Computed values

gas-phase reaction ZrBr2 → ZrBr + Br by a collision-limit estimate on CCSD(T)//PBE0-D3(BJ) (remark: not checked against measurements; a ground state's spin is unsure; spin-orbit coupling is treated only roughly) → log10 of an upper bound on the high-pressure rate constant in s⁻¹ at 200 °C -35.9, log10 of an upper bound on the high-pressure rate constant in s⁻¹ at 300 °C -26.9, log10 of an upper bound on the high-pressure rate constant in s⁻¹ at 400 °C -20.5
a free-standing (011) film of 8 cation layers cut from monoclinic (P21/c) ZrO2, with 4 H2O taken up on each face per 38 Å² cell by PBEsol on r²SCAN+rVV10 geometries (remark: not checked against measurements; some molecules are loosely bound and turn easily; sensitive to the arrangement of H) → abs. face-to-face vacuum-level offset 0.01 eV
4H-SiC (P63mc) with P on 0.781% of the C sites (3.8×10²⁰ cm⁻³), periodic array of neutral dopants, site beside 4 Si (quasi-cubic), at the undoped r2SCAN lattice, site symmetry 3m, no spin-orbit coupling by r²SCAN (remark: not checked against measurements; another form is close in energy, and other methods may prefer it; the mass is rough, as the band is strongly mixed) → doped-to-undoped band velocity ratio at the Fermi surface, corrected for supercell band folding 1
bare Ru(0001) slab, reaction [C6H13S]* + HfCp(NMe2)3 → NMe2* + [C6H13S]Hf(C5H5)(NMe2)2 (HfCp(NMe2)3 = (cyclopentadienyl)tris(dimethylamido)hafnium) at a full inhibitor layer of hexanethiol (bound by HexSH → C6H13S* + ½ H2; 5.7 per nm²), less one molecule per cell,, supercell area 1.57 nm², p$_{gas}$ = 10 Pa by transition-state theory on rev-vdW-DF2//r²SCAN+rVV10 (remark: not checked against measurements; from a constrained structure, not a true saddle; the final products' energy is unknown; with estimated vibrations) → log10 of the site-normalized net reaction rate in s⁻¹ at 150 °C, with competing channels neglected -74.6, log10 of the site-normalized net reaction rate in s⁻¹ at 250 °C, with competing channels neglected -61.7, log10 of the site-normalized net reaction rate in s⁻¹ at 350 °C, with competing channels neglected -52.9